First-principles data

r2SCAN on HSE06 geometries run on aluminum nitride, Zr_Al-V_Al, charge 0, spin 1, about Cs symmetry, nucleus: Al with 4 N at 1.87 to 1.89 Å, 1.87 Å from the atom with the most spin, mean of 2 alike, the higher in isotropic coupling's size of 2 such finished: e²qQ/h of ²⁷Al = 2.84 MHz, ∫(ρ↑ − ρ↓) dV over the atom's Voronoi cell = -0.002 electrons